First-principles data

crystal  system  functional  remark  result
bare Pt(111)  ordered monolayer of the phosphonic acid C6H2F5O3P (R-PO(OH)2 → RPO3H* + ½ H2, R = pentafluorophenyl), 3 molecules per nm², 1 per cell  BEEF-vdW on rev-vdW-DF2 geometries  not checked against measurements  average reaction energy per adsorbate (uncoated surface and gas as reference, negative = favourable) -0.60 eV; bare-substrate work function 5.92 eV
clean TiN(100)  ordered monolayer of the alcohol C10H5F17O (R-OH → RO* + ½ H2, R = 1H,1H,2H,2H-perfluorodecyl), 3.74 molecules/nm², 2 per cell  BEEF-vdW on rev-vdW-DF2 geometries  not checked against measurements  average reaction energy per adsorbate (uncoated surface and gas as reference, negative = favourable) -2.05 eV; bare-substrate work function 3.14 eV
clean MgO(100)  ordered monolayer of the carboxylic acid C13H26O2 (R-COOH → RCOO* + H*, R = dodecyl, H* on a surface anion), 3.79 molecules/nm², 1 per cell  rev-vdW-DF2  not checked against measurements  average reaction energy per adsorbate (uncoated surface and gas as reference, negative = favourable) -2.30 eV; monolayer formation energy per unit area from the uncoated surface and the gas (negative if favourable) -8.7 eV/nm²
bare tetragonal SrTiO3(001), TiO2-ended  ordered monolayer of the amine C10H6F17N (R-NH2 → RNH2*, R = 1H,1H,2H,2H-perfluorodecyl), 3.3 molecules/nm², 1 per cell  rev-vdW-DF2  not checked against measurements  average reaction energy per adsorbate (uncoated surface and gas as reference, negative = favourable) -1.77 eV; monolayer formation energy per unit area from the uncoated surface and the gas (negative if favourable) -5.8 eV/nm²
bare (111)-oriented iridium surface  ordered monolayer of the thiol C11H25NS (R-SH → RS* + ½ H2, R = 11-aminoundecyl), 3.93 molecules/nm², 1 per cell  BEEF-vdW on rev-vdW-DF2 geometries  not checked against measurements; a thicker slab probably binds a little more strongly  average reaction energy per adsorbate (uncoated surface and gas as reference, negative = favourable) -2.11 eV
bare (110)-oriented tantalum surface  ordered monolayer of the thiol C6H5F9S (R-SH → RS* + ½ H2, R = 1H,1H,2H,2H-perfluorohexyl), 2.61 molecules/nm², 1 per cell  r²SCAN+rVV10 on rev-vdW-DF2 geometries  not checked against measurements  average reaction energy per adsorbate (uncoated surface and gas as reference, negative = favourable) -3.74 eV; bare-substrate work function 5.02 eV
clean TiC(100)  ordered monolayer of the phosphonic acid C4H11O3P (R-PO(OH)2 → RPO3H* + ½ H2, R = butyl), 3.06 molecules/nm², 2 per cell  rev-vdW-DF2  not checked against measurements  average reaction energy per adsorbate (uncoated surface and gas as reference, negative = favourable) -2.02 eV; monolayer formation energy per unit area from the uncoated surface and the gas (negative if favourable) -6.2 eV/nm²; bare-substrate work function 4.69 eV
clean AlN(10-10)  ordered monolayer of the carboxylic acid C5H10O2 (R-COOH → RCOO* + H*, R = butyl, H* on a surface anion), 4.32 molecules/nm², 2 per cell  optB88-vdW on rev-vdW-DF2 geometries  not checked against measurements  average reaction energy per adsorbate (uncoated surface and gas as reference, negative = favourable) -4.48 eV
bare NiAl(110)  ordered monolayer of the thiol C8H18S (R-SH → RS* + ½ H2, R = octyl), 4.33 molecules per nm², 1 per cell  optB88-vdW on rev-vdW-DF2 geometries  not checked against measurements  average reaction energy per adsorbate (uncoated surface and gas as reference, negative = favourable) -2.00 eV
bare (111)-oriented silver surface  ordered monolayer of the phosphonic acid C12H11O3P (R-PO(OH)2 → RPO3H* + ½ H2, R = biphenyl-4-yl), 3.97 molecules/nm², 2 per cell  r²SCAN+rVV10 on rev-vdW-DF2 geometries  not checked against measurements  average reaction energy per adsorbate (uncoated surface and gas as reference, negative = favourable) -2.05 eV; bare-substrate work function 4.55 eV
bare (111)-oriented palladium surface  ordered monolayer of the thiol C10H5F17S (R-SH → RS* + ½ H2, R = 1H,1H,2H,2H-perfluorodecyl), 3.81 molecules/nm², 1 per cell  rev-vdW-DF2  not checked against measurements; r2SCAN+rVV10's magnetism here may be an artefact  average reaction energy per adsorbate (uncoated surface and gas as reference, negative = favourable) -2.18 eV; monolayer formation energy per unit area from the uncoated surface and the gas (negative if favourable) -8.3 eV/nm²; bare-substrate work function 5.59 eV
clean RuAl(110)  ordered monolayer of the carboxylic acid C12H24O2 (R-COOH → RCOO* + ½ H2, R = undecyl), 3.19 molecules/nm², 2 per cell  r²SCAN+rVV10 on rev-vdW-DF2 geometries  not checked against measurements; r2SCAN+rVV10's magnetism here may be an artefact  average reaction energy per adsorbate (uncoated surface and gas as reference, negative = favourable) -2.17 eV; bare-substrate work function 4.81 eV
bare θ-TaN(0001), ending in Ta  ordered monolayer of the thiol C12H26S (R-SH → RS* + ½ H2, R = dodecyl), 4.48 molecules/nm², 1 per cell  BEEF-vdW on rev-vdW-DF2 geometries  not checked against measurements; the uncoated surface has a lower, rebuilt form  average reaction energy per adsorbate (uncoated surface and gas as reference, negative = favourable) -3.22 eV
clean RuO2(110)  ordered monolayer of the carboxylic acid C9H18O2 (R-COOH → RCOO* + H*, R = octyl, H* on a surface anion), 2.55 molecules/nm², 1 per cell  r²SCAN+rVV10 on rev-vdW-DF2 geometries  not checked against measurements; r2SCAN+rVV10's magnetism here may be an artefact; without spin, though the layer may be magnetic  average reaction energy per adsorbate (uncoated surface and gas as reference, negative = favourable) -3.46 eV
bare monoclinic HfO2(001)  ordered monolayer of the alcohol C10H5F17O (R-OH → RO* + H*, R = 1H,1H,2H,2H-perfluorodecyl, H* on a surface anion), 1.9 molecules per nm², 1 per cell  optB88-vdW on rev-vdW-DF2 geometries  not checked against measurements; the surface may rebuild to a lower form; the reference surface relaxed to a lower form  average reaction energy per adsorbate (uncoated surface and gas as reference, negative = favourable) -3.57 eV
bare (110)-oriented copper surface  ordered monolayer of the carboxylic acid C13H26O2 (R-COOH → RCOO* + ½ H2, R = dodecyl), 4.46 molecules/nm², 2 per cell  optB88-vdW on rev-vdW-DF2 geometries  not checked against measurements; a thicker slab binds a little more weakly  average reaction energy per adsorbate (uncoated surface and gas as reference, negative = favourable) -2.58 eV
bare (110)-oriented tungsten surface  ordered monolayer of C6H6O (R-OH → RO* + ½ H2, R = phenyl), 4.72 molecules/nm², 2 per cell  rev-vdW-DF2  not checked against measurements; a ring has leant over, and binds through its carbons  average reaction energy per adsorbate (uncoated surface and gas as reference, negative = favourable) -2.10 eV; monolayer formation energy per unit area from the uncoated surface and the gas (negative if favourable) -9.9 eV/nm²
clean GaN(10-10)  ordered monolayer of the sulfonic acid C10H5F17O3S (R-SO3H → RSO3* + H*, R = 1H,1H,2H,2H-perfluorodecyl, H* on a surface anion), 2.03 molecules/nm², 1 per cell  BEEF-vdW on rev-vdW-DF2 geometries  not checked against measurements  average reaction energy per adsorbate (uncoated surface and gas as reference, negative = favourable) -4.33 eV
bare (-111) surface of the monoclinic polymorph of ZrO2  ordered monolayer of the sulfonic acid C4H10O3S (R-SO3H → RSO3* + H*, R = butyl, H* on a surface anion), 4.51 molecules/nm², 2 per cell  BEEF-vdW on rev-vdW-DF2 geometries  not checked against measurements  average reaction energy per adsorbate (uncoated surface and gas as reference, negative = favourable) -1.97 eV
bare SnO2(110) in the rutile structure  ordered monolayer of the thiol C10H5F17S (R-SH → RS* + H*, R = 1H,1H,2H,2H-perfluorodecyl, H* on a surface anion), 2.33 molecules/nm², 1 per cell  optB88-vdW on rev-vdW-DF2 geometries  not checked against measurements; sensitive to the slab's thickness  average reaction energy per adsorbate (uncoated surface and gas as reference, negative = favourable) -3.05 eV
bare w-ZnO(10-10)  ordered monolayer of the thiol C11H24S (R-SH → RS* + H*, R = undecyl, H* on a surface anion), 2.98 molecules/nm², 1 per cell  r²SCAN+rVV10 on rev-vdW-DF2 geometries  not checked against measurements  average reaction energy per adsorbate (uncoated surface and gas as reference, negative = favourable) -2.92 eV
bare (0001)-oriented cobalt surface  ordered monolayer of the carboxylic acid C12H22O2 (R-COOH → RCOO* + ½ H2, R = undec-10-enyl), 4.76 molecules/nm², 1 per cell  r²SCAN+rVV10 on rev-vdW-DF2 geometries  not checked against measurements  average reaction energy per adsorbate (uncoated surface and gas as reference, negative = favourable) -1.93 eV; bare-substrate work function 5.12 eV
bare monoclinic WO3(001)  ordered monolayer of the phosphonic acid C6H6F9O3P (R-PO(OH)2 → RPO3H* + H*, R = 1H,1H,2H,2H-perfluorohexyl, H* on a surface anion), 1.84 molecules per nm², 1 per cell  BEEF-vdW on rev-vdW-DF2 geometries  not checked against measurements; protons moved, so the layer isn't quite the equation's product  average reaction energy per adsorbate (uncoated surface and gas as reference, negative = favourable) -1.95 eV
bare (110)-oriented niobium surface  ordered monolayer of the carboxylic acid C11H5F17O2 (R-COOH → RCOO* + ½ H2, R = 1H,1H,2H,2H-perfluorodecyl), 3.26 molecules/nm², 1 per cell  rev-vdW-DF2  not checked against measurements; a carboxylate has bent over, and binds through its carbon too  average reaction energy per adsorbate (uncoated surface and gas as reference, negative = favourable) -3.98 eV; monolayer formation energy per unit area from the uncoated surface and the gas (negative if favourable) -13.0 eV/nm²